{"compound": "a-InZnO (In:Zn = 1:2)", "system": "13 O atoms (those within 4 Å of the defect) at an O vacancy holding one H (charge +1; as H on metal; the missing O was bonded to 2 In and 2 Zn; nearest metals Zn at 2.0 Å, In at 2.1 Å, Zn at 2.1 Å, In at 2.5 Å and Zn at 2.9 Å)", "method": "r²SCAN", "remark": "not checked against measurements; a learned potential made the glass; without the cell's charged background, about 0.2 eV higher per unit of positive charge", "mean initial-state O 1s binding-energy shift (relative to the same atoms without the defect) [eV]": 0.04}
{"compound": "bixbyite In2O3", "space_group": "Ia-3", "system": "Ag on In's site, on the In site with 6 O neighbours at a mean 2.18 Å, net spin 1 μB at charge +1 and 0 μB at charge 0, in a metastable form at charge 0", "method": "r²SCAN", "remark": "a lower electronic state was found; such energies were too low in their lab check", "vertical emission energy if radiative (electron capture at charge +1) [eV]": 0.14, "vertical photoionization energy (electron release from charge 0) [eV]": 1.62}
{"compound": "zinc-blende cadmium(II) telluride", "space_group": "F4̄3m", "system": "Ti interstitial", "method": "r2SCAN+rVV10 with HSE06 band edges", "remark": "a lower state may be missing; a charge may not be stable; a further charge may be stable", "highest stable charge [e]": 3}
{"compound": "cleavage of the Ga–O bond by H₂O₂ (O–O bond retained) in water for the GaCl₂(H₂O)-OGa(OH)₂(H₂O) cluster model of Ga₂O₃", "system": "3 additional explicit H₂O, etchant at 1 mol L⁻¹, path starting with binding of the new group at the metal center", "method": "r2SCAN-D4/SMD//B3LYP-D4", "remark": "this method missed its lab check; includes the metal's uptake of water; the metal may hold too few waters; forms with a further bridge, which can be much lower, were left out", "Gibbs energy of the reactant complex relative to the separated reactants (25 °C) [kJ/mol]": -15.4, "Gibbs energy of the first transition state relative to the separated reactants (Ga-O forms and H transfer, 25 °C) [kJ/mol]": -1.2, "Gibbs energy of the intermediate relative to the separated reactants (with the bond whole and a new group other than water on the metal, 25 °C) [kJ/mol]": -16.6, "Gibbs energy of the second transition state relative to the separated reactants (Ga-O breaks, 25 °C) [kJ/mol]": 16.6, "Gibbs energy of the product complex relative to the separated reactants (25 °C) [kJ/mol]": -3.5}
{"compound": "interstitially incorporated Rh in amorphous Si₂N₂O", "system": "charge state q = 0, arithmetic mean over cells", "method": "r²SCAN", "remark": "a learned potential made the glass; the guest binds to a flaw of the glass in some cells", "Bader charge of Rh (at the start of migration) [e]": -0.11, "net spin moment (at the start of migration) [μB]": 1, "distance from Rh to its nearest atom (at the start of migration) [Å]": 2.10, "strain energy of the glass (at the start of migration) [eV]": 2.00}
{"compound": "Mo₃Al", "space_group": "Pm3̄n", "system": "Ga-on-Al substitution", "method": "PBEsol on r2SCAN geometries", "remark": "not checked against measurements", "solution energy (against bulk Ga and bulk Al) [eV]": 0.17}
{"compound": "a-InGaO (In:Ga = 1:1)", "system": "O atom (bonded to 2 In and 2 Ga; 3.30 Å from the defect) at interstitial H (charge +1; as a hydroxyl; nearest metals Ga at 2.3 Å, Ga at 2.5 Å, In at 2.7 Å, In at 2.8 Å and Ga at 3.3 Å)", "method": "r²SCAN", "remark": "such values missed their lab check; a learned potential made the glass; includes a lasting rearrangement of the glass", "quadrupole coupling C_Q of ¹⁷O [MHz]": 2.82, "field-gradient asymmetry η": 0.70}
{"compound": "near-interface Si-O bond (regular, non-defective) in SiO₂ on polar-face GaN", "system": "1.4 Å into the amorphous SiO2 from interface 2, the N face, (000-1), of GaN against SiO2, total charge 0, reaction: Si-O + H2 → Si-H + H-O", "method": "r²SCAN", "remark": "one path at one site in one model; the bonds that change differ from those named; may include a change elsewhere in the stack; not checked against measurements", "energy of the initial state relative to the neutral site alone and H2 in the gas [eV]": -0.01, "energy of the transition state relative to the neutral site alone and H2 in the gas [eV]": 3.00, "energy of the final state relative to the neutral site alone and H2 in the gas [eV]": 1.72}
{"compound": "wurtzite gallium mononitride", "system": "Co-on-Ga substitution, charge +1, spin 5/2, about C3v symmetry, nucleus: Ga with 4 N at 1.93 to 1.99 Å, 3.19 Å from the atom with the most spin, mean of 3 alike", "method": "DD-PBE0 on HSE06 geometries", "remark": "the isotropic part lacks core polarization", "isotropic ⁶⁹Ga hyperfine coupling a [MHz]": -5.30, "axial ⁶⁹Ga hyperfine coupling b (A∥ = a + 2b) [MHz]": 1.79}
{"compound": "cleavage of the Si–N bond of the silicon nitride cluster model SiF₃-N(SiH₃)₂ by H₃PO₄ in aqueous solution", "system": "etchant 1 mol dm⁻³, 1 additional explicit solvent water, associative mechanism", "method": "ωB97M-V/SMD//B3LYP-D4", "remark": "this method missed its lab check; ωB97M-V's Si-N barriers are far below those from measured etch rates", "gas-phase electronic part of the Gibbs energy barrier at 25 °C [kJ/mol]": -38.3, "continuum solvation part of the Gibbs energy barrier at 25 °C [kJ/mol]": 18.0, "zero-point part of the Gibbs energy barrier at 25 °C [kJ/mol]": 2.4, "thermal enthalpy part of the Gibbs energy barrier at 25 °C [kJ/mol]": -4.1, "entropic (-TΔS) part of the Gibbs energy barrier at 25 °C [kJ/mol]": 64.5}
{"compound": "freestanding (110)-oriented rutile TiO₂ (P42/mnm) film 6 cation layers thick", "system": "2×1 cell with bare faces: 1 Ca substituted for Ti, 1 V_O, 38 Å² cell, dopant layer = 2nd cation layer from the surface", "method": "r2SCAN on r2SCAN+rVV10 geometries", "remark": "the same calculation in r2SCAN+rVV10 missed its lab check; includes a move of the O vacancy to the surface", "segregation energy from the film's middle (negative if favorable) [eV per Ca]": 0.020}
{"compound": "bare, unpassivated (100) TiN", "system": "surface Ti atom (bonded to 5 N, and to F of the adsorbate; 0.1 Å below the adsorbate-free surface's top heavy atom; one of 2 alike) beside intact adsorbed CF2, surface coverage 0.86 nm⁻²", "method": "PBEsol ΔSCF on r2SCAN+rVV10 geometries", "remark": "its lab check passed, but had no case like this", "core-level Ti 2p3/2 binding-energy shift (relative to the substrate's own line) [eV]": 0.03}
{"compound": "one N₂ molecule on free-standing graphene with a six-atom pore (one ring)", "method": "rev-vdW-DF2 on r2SCAN+rVV10 geometries", "remark": "r2SCAN+rVV10 missed its lab check on the few such cases measured; the molecule can also react with the sheet", "adsorption energy (in its physisorption well, negative if bound) [eV]": -0.110}
{"compound": "AlCl₃(ads) on (Al,Co)-terminated CoAl(110) with Cl preadsorbed at 6.6 nm⁻²", "system": "cell cross-section 0.91 nm^2", "method": "rev-vdW-DF2", "remark": "the layer rearranges into a higher form than its reference, and a lower one may exist; an adsorbed state may be short-lived", "shortest bond from adsorbate Al to surface Co [Å]": 2.36, "shortest bond from adsorbate Al to surface Al [Å]": 3.04, "shortest bond from adsorbate Cl to surface Al [Å]": 2.45, "longest Al-Cl bond length within the adsorbate [Å]": 2.29}
{"compound": "a bilayer of PtSSe (S-Pt-Se from the bottom) on PtS2 in AbC BaC stacking", "system": "sites lettered from the bottom, anions in capitals, strained to a common lattice", "method": "optB86b-vdW", "remark": "not checked against measurements", "theoretical band gap [eV]": 0.83}
{"compound": "tantalum(III) nitride", "space_group": "P6̄2m", "system": "Pt-on-N substitution", "method": "RPBE on r2SCAN geometries", "remark": "not checked against measurements; may not be converged with the cell's size", "solution energy (against bulk Pt and N2) [eV]": 6.83}